Relaxed structures from a DFT study of an In dangling bond (backed by two As and one O) near the interface of Al2O3 on In-terminated InAs(001)

They can include metastable forms and reference structures, such as a clean host or a free molecule. Learned potentials proposed many of the starting structures, and made any amorphous part.

A reaction's end (Al62As40H4In48NO104, net moment 1 μB), relaxed in r2SCAN:
259
Lattice="12.2171 0 0 0 12.2171 0 -0.1269 -0.2775 28.9809" pbc="T T T"
In 3.286 5.39 0
O 8.072 8.021 0.002
In 2.756 0.276 0.369
In 6.252 8.834 0.545
In 11.911 9.084 0.454
In 6.581 3.38 0.587
In 9.156 11.88 0.608
In 8.643 6.293 1.085
As 1.371 4.198 1.444
As 4.338 7.394 1.589
As 4.555 1.7 1.728
As 1.492 10.589 1.723
As 10.846 1.206 1.866
H 8.993 3.821 2.048
As 7.389 10.648 2.032
As 10.664 7.493 2.137
As 7.429 4.591 2.757
In 2.971 9.023 3.219
In 2.902 2.987 3.289
In 0.086 5.81 3.258
In 5.841 0.055 3.365
In 9.438 2.718 3.519
In 9.052 9.12 3.473
In 0.101 11.991 3.454
In 5.607 6.284 3.612
As 1.499 7.468 4.814
As 4.453 10.561 4.841
As 1.498 1.438 4.926
As 7.576 1.396 4.877
As 4.306 4.476 4.997
As 10.765 4.452 4.953
As 7.469 7.617 4.964
As 10.641 10.594 4.963
In 9.052 5.979 6.328
In 6.041 2.983 6.358
In 12.149 8.959 6.383
In 2.988 12.087 6.419
In -0.021 2.909 6.505
In 2.894 6.039 6.549
In 6.005 9.156 6.48
In 9.056 12.094 6.462
As 4.542 1.407 7.914
As 7.556 4.482 7.912
As 10.582 7.462 7.916
As 1.435 10.549 7.901
As 10.59 1.415 7.969
As 4.528 7.551 7.98
As 7.543 10.614 8.036
As 1.422 4.456 8.058
In 12.118 12.062 9.433
In 6.024 -0.055 9.546
In 3.006 2.9 9.47
In 9.056 2.957 9.468
In 12.031 5.933 9.526
In 6.042 5.98 9.491
In 9.078 9.002 9.462
In 3.011 9.111 9.452
As 1.477 7.495 10.846
As 1.416 1.387 10.971
As 4.537 4.391 11.002
As 7.575 7.485 11.029
As 4.475 10.636 11.046
As 10.607 10.552 10.962
As 7.553 1.489 11.059
As 10.538 4.399 11.108
In 2.942 5.96 12.386
In 0.021 9.025 12.362
In 9.098 -0.106 12.477
In 6.01 9.029 12.501
In 2.95 -0.024 12.572
In 12.095 2.817 12.573
In 9.079 6.001 12.642
In 6.013 2.938 12.669
As 4.367 7.515 13.903
As 10.827 7.517 13.903
As 7.485 10.671 13.937
As 1.435 4.436 13.966
As 1.397 10.59 13.981
As 10.646 1.235 14.192
As 4.453 1.403 14.225
As 7.454 4.55 14.227
In 9.207 9.169 15.155
In 8.776 2.607 15.384
In 3.172 3.294 15.531
In -0.005 5.948 15.52
In 2.918 9.144 15.516
In 5.697 6.014 15.635
H 8.226 7.727 15.645
In 11.992 11.685 15.733
In 5.88 11.886 15.718
O 7.2 1.335 16.007
O 4.722 10.094 16.116
O 10.996 9.906 16.266
O 3.991 5.015 16.517
O 10.845 5.11 16.707
O 6.369 7.546 16.926
O 1.369 6.7 16.994
O 3.759 7.703 17.126
O 1.179 0.065 17.226
Al 5.148 8.768 17.209
O 2.372 2.606 17.338
O 8.293 9.818 17.252
O 8.933 2.675 17.431
O 1.735 9.621 17.478
Al 3.018 6.103 17.595
O 9.737 7.727 17.584
Al 7.946 8.076 17.56
Al 9.775 5.947 17.721
Al 7.249 1.358 17.774
O 11.448 1.767 17.784
O 8.126 5.338 17.83
O 5.998 0.081 17.942
Al 0.917 1.673 17.93
Al 10.735 9.189 17.851
Al 1.322 8.067 18.128
O 8.652 0.463 18.442
Al 1.846 11.136 18.386
Al 8.662 10.956 18.521
Al 8.203 3.779 18.581
O 5.699 9.631 18.596
Al 9.975 1.751 18.709
O 6.71 2.79 18.73
O 10.421 10.659 18.8
O 11.993 8.454 18.916
O 3.413 11.474 18.926
Al 2.921 3.122 18.959
O 2.594 4.859 18.955
Al 5.09 11.237 18.996
O 2.428 7.341 19.296
O 7.565 7.715 19.293
O 5.485 5.127 19.419
O 10.025 5.883 19.459
O 1.582 2.114 19.595
O 9.19 3.036 19.871
Al 6.374 6.503 19.85
O 8.027 10.23 19.948
O 0.774 11.514 19.878
Al 5.772 3.543 20.035
O 4.217 2.626 20.079
Al 6.563 9.159 20.179
Al 11.183 11.505 20.153
O 10.607 0.932 20.304
O 0.231 6.178 20.332
O 5.265 7.816 20.327
Al 1.936 5.683 20.423
O 11.542 3.389 20.452
Al 11.13 5.036 20.515
Al 3.558 7.902 20.536
Al 11.632 7.817 20.566
Al 9.062 6.618 20.806
O 5.534 10.774 20.765
O 9.886 8.164 20.939
Al 0.817 2.786 21.04
O 7.461 6.059 21.196
O 2.966 9.404 21.234
Al 1.533 -0.078 21.41
Al 10.09 2.386 21.362
Al 8.922 9.734 21.418
O 3.092 6.5 21.492
O 10.604 10.53 21.525
O 3.29 0.071 21.62
O 5.924 1.067 21.643
Al 4.223 1.628 21.629
O 6.68 3.575 21.558
O 1.702 4.22 21.576
O 10.124 5.545 21.852
O 7.342 8.809 21.908
Al 4.079 10.636 21.929
O 0.288 8.268 21.971
O 0.833 1.383 22.098
Al 6.594 11.72 22.239
O 8.275 11.156 22.347
O 8.769 1.668 22.354
Al 1.653 9.321 22.514
O 0.84 10.92 22.465
Al 7.069 2.16 22.575
Al 7.086 5.148 22.675
O 3.844 2.686 22.926
O 11.005 2.955 22.9
O 5.283 5.167 22.992
Al 4.028 6.402 22.957
O 4.811 7.923 23.139
Al 11.417 10.753 23.103
O 5.355 10.926 23.174
Al 1.486 4.577 23.355
O 0.108 5.607 23.424
Al 6.523 8.171 23.353
Al 8.979 0.185 23.455
O 10.854 0.206 23.511
O 8.48 4.349 23.459
Al 12.08 1.678 23.641
Al 10.422 4.979 23.565
O 3.011 10.388 23.598
O 7.154 0.558 23.784
Al -0.004 7.43 23.802
Al 4.804 3.721 23.903
O 7.251 6.642 23.905
O 1.77 8.223 23.856
O 2.826 5.58 24.029
O 6.37 2.844 24.154
O 11.486 9.358 24.183
O 1.086 3.121 24.263
O 10.435 6.729 24.299
Al 4.256 11.32 24.448
O 6.572 9.073 24.947
Al 8.325 3.599 25.044
O 8.952 11.308 24.951
O 4.509 0.692 25.069
Al 2.675 9.169 25.066
O 0.673 0.863 25.223
Al 6.495 1.273 25.321
O 10.07 4.11 25.288
O 4.477 4.499 25.528
Al 7.493 10.456 25.522
Al 3.392 5.943 25.716
Al 7.318 6.417 25.685
O 0.33 7.483 25.696
O 3.561 7.745 25.775
O 4.22 10.153 25.775
O 8.19 2 25.875
Al 1.368 2.421 25.853
Al 11.987 9.247 25.909
O 7.225 4.636 26.009
Al 10.435 6.88 26.034
O 1.444 10.118 26.014
Al 5.202 8.428 26.159
O 6.469 11.729 26.222
O 11.41 10.893 26.441
Al 0.709 11.756 26.426
O 5.836 6.845 26.472
O 8.732 7.011 26.55
Al 9.718 11.103 26.558
Al 4.15 1.399 26.662
O 5.688 2.264 26.696
O 2.804 2.384 26.748
Al 5.667 4.061 26.741
Al 10.961 3.977 26.776
O 10.694 8.425 26.934
O 8.412 9.91 26.913
O 0.23 3.098 26.984
O 2.271 5.638 27.052
O 11.354 5.67 27.083
Al 5.125 10.973 27.108
Al 0.726 6.567 27.179
Al 8.752 1.748 27.57
O 9.524 0.181 27.669
H 7.995 4.956 27.712
O 5.516 9.386 27.707
O 4.079 -0.031 27.75
Al 9.062 8.527 27.793
O 10.099 2.884 27.877
O 1.009 0.354 27.992
O 5.036 4.324 28.371
O 0.902 7.579 28.537
H 8.88 3.952 28.609
N 8.047 4.544 28.637
In 12.006 2.039 28.802
O 7.655 1.554 28.905
O 9.955 9.743 28.968
